Calculations on Li2MgCdBi2 (P-4m2, no. 115) with r2SCAN0 yield a calculated band gap of 1.20 eV.
With DFT-HSE06, we obtain for AlY2LuO6 (P3m1) a calculated band gap of 4.81 eV.
Calculations on ZrTiPtSe6 (P3m1, no. 156) with HSE06+D3(BJ) yield a calculated band gap of 0.00 eV.
With evGW0@r2SCAN, we obtain for Li6OTe2 (P-3m1, no. 164) a calculated band gap of 2.85 eV.